Calculated properties

With r2SCAN, we obtain for hexagonal Y5Sn3Se (P63/mcm) a net spin moment with SOC of 0.52 μB per formula unit. With r2SCAN, we obtain for orthorhombic Pd14AuTe (Amm2) a net spin moment with SOC of 1.80 μB per formula unit.